Within r2SCAN+rVV10, the band of the C-C stretch of CH2 bonded to C and Si (mixed with the C-C stretch of CH3 bonded to C; one mode per cell) at the reacting site after the step O-H* + Si(nPr)Cl3 → O-Si(nPr)Cl2* + HCl on amorphous SiO2 surface with 4.1 OH groups per nm² (1.5 nm² surface cell) (remark: such values missed their lab check in r2SCAN+rVV10; one small patch, and a learned potential made the glass; the product may have lower forms) is found to have a harmonic vibrational frequency of 908 1/cm.